Simulation summary

NaC6 in P6/mmm, No. 191 | r2SCAN meta-GGA | attenuation length at a wavelength of 30.4 nm from time-dependent DFT: 27.5 nm | attenuation length at a wavelength of 58.4 nm from time-dependent DFT: 7.0 nm | reflectivity at 30.4 nm (TDDFT): 0.74 % | reflectivity at 58.4 nm (TDDFT): 17.3 %
Ca2CoIrO6 in P21/c, No. 14 | r2SCAN meta-GGA | attenuation length at a wavelength of 30.4 nm from time-dependent DFT: 11.0 nm | attenuation length at a wavelength of 58.4 nm from time-dependent DFT: 7.9 nm | reflectivity at 30.4 nm (TDDFT): 3.35 % | reflectivity at 58.4 nm (TDDFT): 8.2 %
SrLaZnRuO6 in Pc | r2SCAN meta-GGA | attenuation length at a wavelength of 30.4 nm from time-dependent DFT: 15.6 nm | attenuation length at a wavelength of 58.4 nm from time-dependent DFT: 7.8 nm | reflectivity at 30.4 nm (TDDFT): 1.88 % | reflectivity at 58.4 nm (TDDFT): 7.63 %
Sc2AlB6 in Pbam | r2SCAN meta-GGA | attenuation length at a wavelength of 30.4 nm from time-dependent DFT: 9.1 nm | attenuation length at a wavelength of 58.4 nm from time-dependent DFT: 12.8 nm | reflectivity at 30.4 nm (TDDFT): 2.5 % | reflectivity at 58.4 nm (TDDFT): 24.4 %
α′-FeCo | r2SCAN meta-GGA | attenuation length at a wavelength of 30.4 nm from time-dependent DFT: 15.9 nm | attenuation length at a wavelength of 58.4 nm from time-dependent DFT: 6.9 nm | reflectivity at 30.4 nm (TDDFT): 0.99 % | reflectivity at 58.4 nm (TDDFT): 12.2 %
CaMn2Ge2 in I4/mmm | r2SCAN meta-GGA | attenuation length at a wavelength of 30.4 nm from time-dependent DFT: 28.6 nm | attenuation length at a wavelength of 58.4 nm from time-dependent DFT: 36.0 nm | reflectivity at 30.4 nm (TDDFT): 0.51 % | reflectivity at 58.4 nm (TDDFT): 2 %
cubic GaV4Se8 | r2SCAN meta-GGA | attenuation length at a wavelength of 30.4 nm from time-dependent DFT: 92.1 nm | attenuation length at a wavelength of 58.4 nm from time-dependent DFT: 15.3 nm | reflectivity at 30.4 nm (TDDFT): 0.11 % | reflectivity at 58.4 nm (TDDFT): 13.8 %
CsFeSiO4 in Pna21, No. 33 | r2SCAN meta-GGA | attenuation length at a wavelength of 30.4 nm from time-dependent DFT: 27.7 nm | attenuation length at a wavelength of 58.4 nm from time-dependent DFT: 7.9 nm | reflectivity at 30.4 nm (TDDFT): 0.52 % | reflectivity at 58.4 nm (TDDFT): 13.4 %